Simulation summary

Ba₂TiSnO₆ [P4/mmm, No. 123], applied [001]–[110] shear of +3.6%
functional: WC
remark: doubtful
directional harmonic mean hole mass ⟨1/mh*⟩⁻¹: 1.089 mₑ

Na₄MgSi₂Se₆ [C2, No. 5]
functional: r²SCAN
remark: doubtful
directional harmonic mean hole mass ⟨1/mh*⟩⁻¹: 1.324 mₑ

C₄H₆N₂O₄ [P-1, No. 2], pressure: 3 GPa
functional: r2SCAN+D3(BJ)-ATM
remark: doubtful
directional harmonic mean hole mass ⟨1/mh*⟩⁻¹: 3.008 mₑ

Li₅HF₄ [R-3m, No. 166]
functional: LDA
directional harmonic mean hole mass ⟨1/mh*⟩⁻¹: 1.459 mₑ
GH: 60.65 GPa
polycrystalline Young's modulus (Hill): 142.7 GPa
C11: 157.5 GPa
C12: 33.71 GPa

BaCuSF (barium copper sulfur fluoride) [P4/nmm, No. 129]
functional: GGA-PBEsol
directional harmonic mean hole mass ⟨1/mh*⟩⁻¹: 0.876 mₑ

scotlandite (lead(II) sulfite)
functional: GGA-PBEsol
directional harmonic mean hole mass ⟨1/mh*⟩⁻¹: 2.694 mₑ

tetragonal CsAuBr3 perovskite [I4/mmm], -2.4% biaxial strain in the (001) plane
functional: revTPSS
directional harmonic mean hole mass ⟨1/mh*⟩⁻¹: 0.134 mₑ
E(ε) − E(0): 5.606 meV per atom
⟨σ∥⟩ (tension positive): -1.140 GPa

C₁₆H₄F₆P₂Se₂ [P-1, No. 2]
functional: optB88-vdW
directional harmonic mean hole mass ⟨1/mh*⟩⁻¹: 2.682 mₑ